compound & space group & case & method & remark & result \\
\hline
water attack on cluster-modeled HfO$_2$ (Hf(OH)$_3$-OHf(OH)$_3$) with Hf-O bond rupture in aqueous solution & - & hydrolytic cleavage in neat water with 3 additional explicit waters & r2SCAN-D4/SMD//B3LYP-D4 & this method missed its lab check; the metal has fewer neighbors than in many solids, so may react far more easily than its film; the metal may hold too few waters; ωB97M-V's barriers on metals are below measured ones; forms with a further bridge, which can be much lower, were left out & Gibbs free energy of activation ΔG‡ at 25 °C for the greatest climb from the reactants or any previously reached minimum 59.6 kJ mol⁻¹; log10 of the Eyring rate constant per bond (s⁻¹) in pure water at 25 °C 2.4 \\
2H-MoS2 & P63/mmc & Zn on Mo's site, in the growth that favours it most, with chemical potentials relative to the elements of -1.95 eV for Zn and -2.97 eV for Mo & r2SCAN+rVV10 with HSE06 band edges & not checked against measurements & E$_{form}$ at the VBM (q = 0) 4.26 eV; E$_{form}$ at the VBM (q = -1) 4.65 eV; E$_{form}$ at the VBM (q = -2) 5.70 eV; E$_{form}$ (E$_F$ at midgap) 3.91 eV \\
adsorbate-free Ru (0001) facet & - & N atom (in C6H18N3Si; bonded to 2 C and Si, and to Ru of the surface; one of 2 alike) of reacted SiH(NMe2)3 (split into C6H18N3Si (on Ru) and H (on Ru)), θ = 0.99 nm⁻² & PBEsol ΔSCF on r2SCAN+rVV10 geometries & its lab check passed, but had no case like this; other products may be lower & binding energy of the N 1s photoemission line (zero at the Fermi level, calibrated using one measured line) 399.18 eV \\
CH$_3$O surface species on ScSi(010) with Sc and Si in the topmost layer (axis lengths c < a < b) & - & - & r2SCAN+rVV10//rev-vdW-DF2 & the same calculation in rev-vdW-DF2 missed its lab check & formation energy referenced to gas-phase CH$_4$, H$_2$O and H$_2$ -0.64 eV \\
single Ir adatom at an A-type step on Ir(111) with Ru in every other edge site & - & - & PBEsol & the same calculation in r2SCAN+rVV10 missed its lab check on barriers; the added element's arrangement is assumed & migration barrier on the upper terrace, by hopping 0.546 eV; hopping activation energy along the base of the step 1.294 eV; energy barrier for an adatom at the upper step edge to hop down to the lower terrace 0.542 eV; Ehrlich–Schwoebel barrier for hopping (step-descent saddle energy minus terrace saddle energy) -0.325 eV; E$_a$ for step descent by exchange (initial state at the upper step edge) 0.335 eV; ΔE$_{ES}$ for the exchange mechanism, E$_{TS}$(descent) − E$_{TS}$(terrace) -0.532 eV \\
gas-phase dissociation GeMeF → GeF + CH3 & - & - & r2SCAN-D4//ωB97X-D3(BJ) & not checked against measurements & bond dissociation energy (BDE) at 0 K 2.61 eV \\
gaseous PCl4 & - & name: phosphorus tetrachloride & ωB97M-V without VV10//ωB97X-D3(BJ) & not checked against measurements & orientationally averaged static electronic polarizability 13.3 Å^3 \\
wurtzite AlN & P63mc & Si on N's site, charge -1, atom: Al with 3 N at 1.89 to 1.90 Å and 1 Si at 2.19 Å, 2.2 Å from the defect & r2SCAN & - & QTAIM atomic charge of Al in the ground state 2.29 e; change in Al Bader charge relative to the perfect crystal -0.11 e \\
Cu(PF$_3$)(g) dissociating to Cu(g) and PF$_3$(g) & - & - & CCSD(T)//ωB97X-D3(BJ) & not checked against measurements & bond dissociation energy (BDE) at 0 K 0.36 eV \\
Rh-on-Rh(111) thermal ALD with (C2H5C5H4)Rh(CO)2 dosed before CH$_3$CH(CH$_3$)OH in each cycle & - & doses: 10 Pa for 2 s then 100 Pa for 10 s, with 5 s purges & a mean-field microkinetic model on r2SCAN+rVV10//rev-vdW-DF2 (worse than guessing on published processes) & this model missed its lab check; the model has no sink for the precursor's carbon, so any that stays limits growth; the slab's lower magnetic state isn't used; no growth of Rh, with solid C favoured; that may be false, as this functional puts deposition too far uphill & net number of Rh atoms deposited per unit area per cycle at 200 °C 0.00 atoms/nm²; net number of Rh atoms deposited per unit area per cycle at 300 °C 0.0075 atoms/nm²; net number of Rh atoms deposited per unit area per cycle at 400 °C 0.00 atoms/nm² \\
PtAl2 & Fm-3m & interstitial Cl & LAK + defect scattering theory & not checked against measurements; a host atom left its site as it relaxed & dilute-limit defect resistivity per at.% 13.7 μΩ cm per at.% \\
amorphous In-Ga-Zn-O (In:Ga:Zn = 3:2:1) & - & In atom (bonded to 5 O; 3.96 Å from the defect) at an O vacancy holding one H (charge -1; as H on metal; the missing O was bonded to 2 In, 1 Ga and 1 Zn; nearest metals Ga at 2.1 Å, In at 2.1 Å, Zn at 2.4 Å, In at 2.5 Å and In at 3.6 Å) & r2SCAN & such values missed their lab check, which had only other elements; a learned potential made the glass; metals trap two of the electrons, and in HSE06 such forms are almost never as stable as charge +1; includes a lasting rearrangement of the glass & quadrupole coupling constant C_Q of ¹¹⁵In 240 MHz; η$_Q$ 0.86 \\
otherwise adsorbate-free Si$_{0.5}$Ge$_{0.5}$(001) 2×1 surface, epitaxially strained to Si (−2.0%) & - & reaction Cl* + H* → HCl(g) (recombinative desorption) at the two atoms of one dimer (Si-Cl and Ge-H), A = 2.36 nm² per surface cell & rev-vdW-DF2//r2SCAN+rVV10 & not checked against measurements; one random arrangement of the alloy & ΔE$_{rxn}$ (separated products) 2.15 eV; E$_{rxn}$, adsorbed final state, no desorption 2.01 eV; energy of desorption of the gaseous product 0.14 eV \\
reaction between RhCl(CO)$_2$ and SiH$_3$ adsorbates giving surface-bound Rh(CO)$_2$ and SiH$_3$Cl on the Si-terminated (011) face of MnP-structured RhSi (axes chosen so that b < a < c) & - & - & harmonic transition-state theory on RPBE//rev-vdW-DF2 & further bonds break past the saddle & log10(k$_f$/s⁻¹) at 200 °C, per site at unit coverages 8.0; log10(k$_f$/s⁻¹) at 300 °C, per site at unit coverages 8.9; log10(k$_f$/s⁻¹) at 400 °C, per site at unit coverages 9.6; lg(k$_{rev}$/s⁻¹) at 300 °C, site-normalised, unit coverages 8.8 \\
W in place of one N atom 4.8 Å below the N-terminated ε-TaN(10-11) surface & - & off-site relaxation of W & rev-vdW-DF2 & this method missed its lab check on pure metals; metastable, as a structure with a displaced host atom lies over 1 eV lower & substitution energy (W taken from solid W, N returned to gaseous NH3 minus 3/2 H2) 9.87 eV \\
the reaction CH2OH* → CHOH* + H* on Al/Ir-terminated IrAl(110) & - & - & harmonic transition-state theory on r2SCAN+rVV10//rev-vdW-DF2 & the same calculation in rev-vdW-DF2 missed its lab check on barriers & decadic logarithm of the forward rate coefficient in s⁻¹ at 200 °C 8.2; decadic logarithm of the forward rate coefficient in s⁻¹ at 300 °C 9.0; decadic logarithm of the forward rate coefficient in s⁻¹ at 400 °C 9.6; lg(k$_{rev}$/s⁻¹) at 300 °C, site-normalised, unit coverages 4.1 \\
amorphous Ga-Zn oxide (Ga:Zn = 2:1) & - & Ga atom (bonded to 5 O; 3.57 Å from the defect) at interstitial H (charge -1; as a hydroxyl; nearest metals Ga at 2.5 Å, Ga at 2.5 Å, Zn at 2.9 Å, Ga at 3.0 Å and Ga at 3.2 Å) & LAK on r2SCAN geometries & such values missed their lab check; a learned potential made the glass; metals trap two of the electrons, and in HSE06 such forms are almost never as stable as charge +1; includes a lasting rearrangement of the glass & ⁷¹Ga quadrupolar coupling constant C_Q 16.0 MHz \\
SiH2I2 adsorbed on bare amorphous InGaZnO4 & - & coverage 0.86 per nm², intact & HSE06-D3//r2SCAN+rVV10 & not checked against measurements; one small patch, and a learned potential made the glass; at best metastable, as a reacted form is lower in r2SCAN+rVV10 & adsorption energy, defined as E(adsorbate/surface) − E(surface) − E(free adsorbate) -1.91 eV \\
wurtzite BeO & P63mc & vacancy of O next to a vacancy of O, in its lowest form at each charge & r2SCAN & not checked against measurements & relaxation volume in charge state 0 -3.6 Å^3; rate of change of formation energy with (001) in-plane biaxial tensile strain at charge 0 77 meV/%; strain derivative of the defect formation energy under uniaxial tension along [100], charge state 0 29 meV/% \\
tetragonal P42/nmc ZrO$_2$ with Nd substituting 12.5% of the cation sites and charge-compensating vacancies on 3.12% of the O sites & - & zero pressure, one Zr$_{28}$Nd$_4$O$_{62}$ SQS & r2SCAN+rVV10 & this method missed its lab check; the polar phase is strongly distorted & total energy difference with respect to the polar Pca2_1 polymorph -29.4 meV per formula unit \\
an isolated pair of neutral N and Hg atoms & - & lowest electronic state found, relative to the separate atoms & scalar-relativistic CCSD(T) & not checked against measurements & interaction energy ΔE$_{int}$ at 1.8 Å 1.888 eV; interaction energy ΔE$_{int}$ at 2 Å 0.866 eV; interaction energy ΔE$_{int}$ at 2.2 Å 0.467 eV; interaction energy ΔE$_{int}$ at 2.4 Å 0.272 eV \\
the aqueous reaction H2O + H8O7Si5 (SMILES O[Si]12O[SiH2]O[SiH](O[SiH2]O1)O[SiH2]O2) → H10O8Si5 (SMILES O[SiH2]O[SiH]1O[SiH2]O[Si](O)(O)O[SiH2]O1) & - & undissociated molecules at 1 mol/L in pure water, no explicit solvent & ωB97M-V/SMD//B3LYP-D4 & checked against only a few measurements & reaction free energy at 25 °C 17.4 kJ mol⁻¹; electronic reaction energy -15.3 kJ mol⁻¹ \\
diamond cubic elemental silicon & Fd-3m, No. 227 & F–S complex (F$_\text{i}$–S$_\text{Si}$), charge +1, C1 symmetry, local vibrational mode: the only one, mainly a stretch of Si-F & PBEsol at r2SCAN's lattice & - & harmonic vibrational frequency (64-site supercell, single k-point) 782 cm⁻¹ \\
SiMe2(NMe2)2 adsorbed on W(110), with half a layer of O in threefold hollows (2×1) & - & non-dissociative adsorption, θ = 0.88 nm⁻² & rev-vdW-DF2 & not checked against measurements & adsorption energy, defined as E(adsorbate/surface) − E(surface) − E(free adsorbate) -0.74 eV \\